DFT results

We ran HSE06+SOC on rhombohedral O1 P1 Y1 Zn1 in R-3m, rhombohedral and found that its intrinsic a-axis thermopower at 900 K is 194 μV/K and its Seebeck coefficient along c at zero doping and T = 900 K is -1203 μV/K.
We ran HSE06+SOC on β′-Mg9Si5 and found that its intrinsic S at 900 K is -39 μV/K.
We ran HSE06+SOC on Sn2O(CN2) in Pccn and found that its intrinsic a-axis thermopower at 900 K is -158 μV/K and its b-axis Seebeck coefficient αb (undoped, T = 900 K) is -136 μV/K.
When Ba2GeP2 in P21/c is calculated with r2SCAN+SOC (remark: The undoped crystal's own electrons and holes change the coefficient by 10 μV/K or more up to 10¹⁸ per cm³ at 600 K and up to 10¹⁹ at 900 K, and the second set's often at heavier doping and lower temperature too. Those values, of which some even have their sign reversed, hang on the gap, and on giving electrons and holes the same relaxation time. r2SCAN usually makes a gap too narrow. HSE06 gives these bands a gap of 0.94 eV), the intrinsic Seebeck coefficient along the direction of highest electrical conductivity at room temperature is -767 μV/K and the intrinsic thermopower along the second most conductive direction at room temperature is -925 μV/K.
We ran HSE06+SOC on CaCuScTe3 in P21/m and found that its intrinsic Seebeck coefficient along the direction of highest electrical conductivity at room temperature is 62 μV/K and its intrinsic thermopower along the second most conductive direction at room temperature is -367 μV/K.
We ran HSE06+SOC on hexagonal As1 Ba1 Li1 in P-6m2, hexagonal and found that its intrinsic S at 600 K is -208 μV/K.
When rhombohedral Ag3 S1 Se3 V1 in R3m, rhombohedral is calculated with HSE06+SOC (remark: The electrons are so heavy that they may hop rather than move in bands, which the calculation assumes), the intrinsic a-axis thermopower at 900 K is 765 μV/K and the Seebeck coefficient along c at zero doping and T = 900 K is 777 μV/K.
We ran HSE06+SOC on monoclinic As3 Ge1 In1 Zn1 in Cm, monoclinic and found that its intrinsic S at room temperature is -278 μV/K, its intrinsic S at 600 K is -161 μV/K and its intrinsic S at 900 K is -126 μV/K.
We ran r2SCAN+SOC on orthorhombic Ga2 Ir1 in Cmcm, orthorhombic (remark: The undoped crystal's own electrons and holes change the coefficient by 10 μV/K or more up to 10²¹ per cm³ at 300 K, up to 10²¹ at 600 K and up to 10²¹ at 900 K, and the second set's often at heavier doping and lower temperature too. Those values hang on the overlap, and on giving electrons and holes the same relaxation time. HSE06 gives these bands no gap) and found that its intrinsic a-axis thermopower at 900 K is 2 μV/K, its b-axis Seebeck coefficient αb (undoped, T = 300 K) is 7 μV/K and its b-axis Seebeck coefficient αb (undoped, T = 900 K) is 18 μV/K.
We ran r2SCAN+SOC on orthorhombic Bi2 Ca2 Mg1 in Cmc21, orthorhombic (remark: The undoped crystal's own electrons and holes change the coefficient by 10 μV/K or more up to 10¹⁸ per cm³ at 300 K, up to 10¹⁹ at 600 K and up to 10¹⁹ at 900 K, and the second set's often at heavier doping and lower temperature too. Those values, of which some even have their sign reversed, hang on the gap, and on giving electrons and holes the same relaxation time. r2SCAN usually makes a gap too narrow. HSE06 gives these bands a gap of 0.20 eV) and found that its intrinsic S at 600 K is -1 μV/K.
We ran HSE06+SOC on orthorhombic ordered CaTe0.8S0.2 in Immm, orthorhombic and found that its intrinsic S at 900 K is -263 μV/K.
When β-cesium lead tribromide is calculated with HSE06+SOC, the intrinsic a-axis thermopower at 600 K is 87 μV/K and the Seebeck coefficient along c at zero doping and T = 600 K is -118 μV/K.
When orthorhombic Ag2 Ge1 Hg1 O4 in Fmm2, orthorhombic is calculated with HSE06+SOC, the intrinsic a-axis thermopower at 600 K is -556 μV/K, the intrinsic a-axis thermopower at 900 K is -391 μV/K, the b-axis Seebeck coefficient αb (undoped, T = 600 K) is -586 μV/K, the b-axis Seebeck coefficient αb (undoped, T = 900 K) is -402 μV/K, the Seebeck coefficient along c at zero doping and T = 600 K is -621 μV/K and the Seebeck coefficient along c at zero doping and T = 900 K is -424 μV/K.
When Zn7P10 in Fdd2 is calculated with r2SCAN+SOC, the intrinsic a-axis thermopower at 900 K is 151 μV/K and the b-axis Seebeck coefficient αb (undoped, T = 900 K) is -586 μV/K.
We ran r2SCAN+SOC on orthorhombic Ge2 Pt1 Y1 in Immm, orthorhombic (remark: The undoped crystal's own electrons and holes change the coefficient by 10 μV/K or more up to 10²¹ per cm³ at 300 K, up to 10²¹ at 600 K and up to 10²¹ at 900 K, and the second set's often at heavier doping and lower temperature too. Those values hang on the overlap, and on giving electrons and holes the same relaxation time. HSE06 gives these bands no gap) and found that its intrinsic S at room temperature is 2 μV/K.
We ran DFT-HSE06 on PrTeCl in P4/nmm and found that its intrinsic a-axis thermopower at 600 K is 28 μV/K and its intrinsic a-axis thermopower at 900 K is -24 μV/K.
When tetragonal Ga2 Mo1 O6 in P42/mnm, tetragonal is calculated with HSE06+SOC, the Seebeck coefficient along c at zero doping and T = 900 K is -922 μV/K.
We ran HSE06+SOC on hexagonal Ni1 P2 W1 in P63/mmc, hexagonal and found that its Seebeck coefficient along c at zero doping and T = 300 K is 9 μV/K and its Seebeck coefficient along c at zero doping and T = 600 K is 17 μV/K.
We ran r2SCAN+SOC on tetragonal tantalum(IV) oxide in I41/a, tetragonal (remark: The undoped crystal's own electrons and holes change the coefficient by 10 μV/K or more up to 10¹⁸ per cm³ at 300 K, up to 10²⁰ at 600 K and up to 10²⁰ at 900 K, and the second set's often at heavier doping and lower temperature too. Those values, of which some even have their sign reversed, hang on the gap, and on giving electrons and holes the same relaxation time. r2SCAN usually makes a gap too narrow. HSE06 gives these bands a gap of 1.07 eV) and found that its Seebeck coefficient along c at zero doping and T = 300 K is 47 μV/K and its Seebeck coefficient along c at zero doping and T = 600 K is 16 μV/K.
When SrYAgSe3 in Cmcm is calculated with HSE06+SOC, the intrinsic S at 900 K is -160 μV/K.
We ran r2SCAN+SOC on Ga7Se10 in R32 (remark: The holes are so heavy that they may hop rather than move in bands, which the calculation assumes) and found that its intrinsic a-axis thermopower at 900 K is -941 μV/K and its Seebeck coefficient along c at zero doping and T = 900 K is -654 μV/K.
When SiAsS3 in C2/m is calculated with r2SCAN+SOC, the intrinsic S at 900 K is 117 μV/K.
When 6R-calcium digermanide is calculated with r2SCAN+SOC (remark: The undoped crystal's own electrons and holes change the coefficient by 10 μV/K or more up to 10²⁰ per cm³ at 300 K, up to 10²⁰ at 600 K and up to 10²⁰ at 900 K, and the second set's often at heavier doping and lower temperature too. Those values, of which some even have their sign reversed, hang on the overlap, and on giving electrons and holes the same relaxation time. r2SCAN can close a real gap. HSE06 gives these bands no gap), the Seebeck coefficient along c at zero doping and T = 600 K is -1 μV/K and the Seebeck coefficient along c at zero doping and T = 900 K is 5 μV/K.
We ran HSE06+SOC on Ba3BN3 in P4/mmm and found that its intrinsic S at 600 K is -354 μV/K.
When orthorhombic Bi1 Ca3 Sb1 in Pmmn, orthorhombic is calculated with r2SCAN+SOC (remark: The undoped crystal's own electrons and holes change the coefficient by 10 μV/K or more up to 10¹⁸ per cm³ at 600 K and up to 10¹⁹ at 900 K, and the second set's often at heavier doping and lower temperature too. Those values hang on the gap, and on giving electrons and holes the same relaxation time. r2SCAN usually makes a gap too narrow), the intrinsic S at 900 K is 0 μV/K.
We ran r2SCAN+SOC on monoclinic As2 Ba2 Ge1 in P21/c, monoclinic (remark: The undoped crystal's own electrons and holes change the coefficient by 10 μV/K or more up to 10¹⁸ per cm³ at 600 K and up to 10¹⁹ at 900 K, and the second set's often at heavier doping and lower temperature too. Those values, of which some even have their sign reversed, hang on the gap, and on giving electrons and holes the same relaxation time. r2SCAN usually makes a gap too narrow. HSE06 gives these bands a gap of 0.91 eV) and found that its intrinsic S at room temperature is -302 μV/K.
When orthorhombic Ba1 Ca1 Sn1 in Pnma, orthorhombic is calculated with HSE06+SOC, the intrinsic a-axis thermopower at 900 K is 17 μV/K.
When hP12-WB2 in P63/mmc is calculated with r2SCAN+SOC (remark: The undoped crystal's own electrons and holes change the coefficient by 10 μV/K or more up to 10²¹ per cm³ at 300 K, up to 10²¹ at 600 K and up to 10²¹ at 900 K, and the second set's often at heavier doping and lower temperature too. Those values, of which some even have their sign reversed, hang on the overlap, and on giving electrons and holes the same relaxation time. r2SCAN can close a real gap), the Seebeck coefficient along c at zero doping and T = 300 K is -3 μV/K and the Seebeck coefficient along c at zero doping and T = 600 K is -6 μV/K.
We ran HSE06+SOC on Bi4Se3S3 in Pmc21 and found that its b-axis Seebeck coefficient αb (undoped, T = 600 K) is -128 μV/K and its b-axis Seebeck coefficient αb (undoped, T = 900 K) is -145 μV/K.
When Rb5InPb8 in R-3m is calculated with HSE06+SOC, the intrinsic S at 900 K is -29 μV/K.
We ran r2SCAN+SOC on tetragonal ordered BeTe0.75Se0.25 in P-4m2, tetragonal and found that its intrinsic S at 900 K is -142 μV/K.
We ran r2SCAN+SOC on monoclinic N6 Si2 Sr5 in C2/c, monoclinic and found that its intrinsic S at 900 K is -709 μV/K.